Formula; Space group; Functional; Computed E_gap [eV]
H4PbNCl3; R3; GW (G0W0 from PBE); 4.33
BaGa3Al4; P4/mmm; N12; 0.00